[r2SCAN + transition-state theory with a kT/h prefactor] a regular O atom near the interface of amorphous Al2O3 on amorphous InGaZn4O7, 6.4 Å into the amorphous InGaZn4O7 from interface 1, total charge +1, reaction: O-H → H on another O, sought towards the channel's middle (remark: one path at one site in one model; not checked against measurements): common logarithm of the forward rate coefficient in s⁻¹, with zero-point correction, at 125 °C = 7.5, common logarithm of the forward rate coefficient in s⁻¹, with zero-point correction, at 400 °C = 10.0
[ωB97X-D3(BJ)] gaseous CClI3⁻, doublet, anion of: chlorotriiodomethane: zero-point energy EZP = 0.152 eV, lowest harmonic vibrational frequency = 45 1/cm, highest ν_harm = 739 1/cm
[r²SCAN] ZnO (P63mc) with Zr on 1.39% of the Zn sites (5.9×10²⁰ cm⁻³), periodic array of neutral dopants, at the undoped r2SCAN lattice (remark: not checked against measurements): Δ_SOC(EF − EC) for the undoped host with rigid bands at the same electron concentration n = 0.001 eV
[RPBE on rescaled r2SCAN geometries] ruthenium monosilicide (No. 221), substrate-free layer, 0.76 nm thick, parallel to the (111) plane, 9 atomic layers, both faces Si-terminated, 300 K, current along [1-21] (remark: not checked against measurements): G_ball/W = 7.06 G₀/nm, Sharvin conductance per unit area = 0.714 ×10¹⁵ S/m², conductance per unit cross section relative to bulk in the ballistic limit = 1.61, (σ/τ)/(σ/τ)_bulk at equal constant τ = 0.796
[r2SCAN+rVV10] α-cristobalite SiO₂(101) surface with 4.9 single silanol groups per nm², gain peak (mostly the antisymmetric C-H stretch of CH3 bonded to C) in the infrared difference spectrum (after less before, reacting groups only, field normal to the surface, 20 cm-1 line width) of the step O-H* + Ru(EtCp)(dmpd) → O-Ru(EtCp)* + Hdmpd (dmpd = 2,4-dimethylpentadienyl), 1.6 nm² cell (remark: not checked against measurements; the product may have lower forms): ΔIIR gained per cell (equal-height single line) = 3.3 km/mol
[LC-ωPBE-D3(BJ)/SMD//B3LYP-D4 with no outer waters] aqueous complex formation ([Pt(H₂O)₄]^2+ + C₃H₃N₂^- = [Pt(C₃H₄N₂)(OH)(H₂O)₂]^+ + H₂O), ligand, in any protonation state: imidazole (remark: the same calculation in ωB97M-V/SMD missed its lab check; the method's mean absolute error on like measurements is 8.8 log units): lg K for complex formation at 25 °C = 36.4
[DD-PBE0 on HSE06 geometries] α-Al2O3 (R-3c), C on Al's site next to a vacancy of Al, charge -1, spin 1/2, about C1 symmetry, nucleus: O with 4 Al at 1.86 to 2.05 Å, 2.32 Å from the atom with the most spin: isotropic hyperfine interaction with the oxygen-17 nucleus = -28.8 MHz, anisotropic part b of the ¹⁷O hyperfine interaction (A∥ = a_iso + 2b) = -19.5 MHz, nuclear quadrupole coupling constant of ¹⁷O = 3.05 MHz, integrated spin magnetization in the atom's Voronoi volume = 0.109 electrons
[rev-vdW-DF2 on r2SCAN+rVV10 geometries] amorphous SiBCN with 8% H (modelled as Si28B24N54C8H10), reaction Si-C + NH3 → Si-NH2 + H-C of one molecule with one Si-C bond, at one 1.77 Å bond picked for a low transition state and for a low product, with the attacked Si bonded to 2 N and 1 C, and the leaving C to 1 B and 2 Si at angles of 110° and 117° to the bond (remark: the same calculation in r2SCAN+rVV10 missed its lab check on reaction energies; the glass is a bond-switching model; other bonds change too; this glass's gap and easiest reactions may be those of defects; the attacked bond doesn't fully break): energy change on reaction, starting from the free gas and the gas-free glass (negative when favoured) = -2.43 eV
[optB88-vdW//rev-vdW-DF2] titanium trialuminide(101) surface (No. 139), outer planes as cut: Al/Ti/Al/Al at depths of 0.0/0.9/1.8/2.6 Å, axes: 3.8 × 3.8 × 8.6 Å (remark: not checked against measurements): vacuum work function = 4.52 eV
[r2SCAN+rVV10//rev-vdW-DF2] reaction H2* + Cl* → HCl* + H* on Mo/Si-terminated tetragonal MoSi2(110) (remark: the same calculation in rev-vdW-DF2 missed its lab check): barrier height from the separately adsorbed reactants = 1.41 eV
[harmonic transition-state theory on optB88-vdW//rev-vdW-DF2] Ta(NH)F* → Ta(NH)* + F* on the N-terminated ε-TaN(101̄1) surface (remark: the same calculation in rev-vdW-DF2 missed its lab check on barriers): 200 °C forward rate constant, log10(k/s⁻¹) = 2.2, 300 °C forward rate constant, log10(k/s⁻¹) = 4.0, 400 °C forward rate constant, log10(k/s⁻¹) = 5.2, log10 of the reverse rate coefficient in s⁻¹ per surface site at 300 °C, for unit coverages of the reacting species = 6.7
[LDA] orthorhombic Pca2₁ ZrO₂, (101) film at +1% biaxial strain, single domain, axis 1 the long one and 3 along the polarization as counted from fluorite (remark: not checked against measurements): piezoelectric constant e33 = -1.67 C m⁻², piezoelectric constant e31 = -1.38 C m⁻², piezoelectric constant e32 = -1.61 C m⁻², piezoelectric constant e15 = -0.20 C m⁻², piezoelectric constant e24 = 0.81 C m⁻²
[ωB97M-V//r2SCAN+rVV10] amorphous HfO₂ with 6.7 OH/nm², reaction O-H* + Hf(OtBu)4 → O-Hf(OtBu)3* + tBuOH (Hf(OtBu)4 = tetrakis(tert-butoxo)hafnium) at a full inhibitor layer of acetylacetone (enol) (bound by Hacac + OH* → C5H7O2* + H2O; 3.3 per nm²), less one molecule per cell,, 1.19 nm² cell (remark: not checked against measurements; a surface atom is drawn up, over an unknown barrier; one patch of a glass that a learned potential made): reaction energy to the adsorbed products, relative to the separated reactants = 0.54 eV, overall energy change of reaction from isolated reactants to isolated products = 1.06 eV
[r2SCAN-D4//ωB97X-D3(BJ)] the gas-phase dissociation SnClBr → SnCl + Br (remark: not checked against measurements): bond strength (BDE, 0 K) = 3.45 eV
[rev-vdW-DF2] the reaction Ta(CH3)3Cl* + Al(CH3)2Cl2* → Ta(CH3)4Cl* + Al(CH3)Cl2* on Al-terminated Al3Ta(110) (remark: this method missed its lab check; the saddle is only one stage's, and another may be higher; DFT didn't follow the whole path): barrier height from the separately adsorbed reactants = 1.90 eV
[HISS] 4H-silicon carbide, Mo at the Si position (MoSi), on the quasi-cubic site of Si, net spin 2 μB at charge 0 and 3 μB at charge -1 (remark: the spin is unsure): generalized coordinate change ΔQ, charge states 0/-1 = 0.65 amu^½ Å, maximum atomic displacement between charge states 0 and -1 = 0.05 Å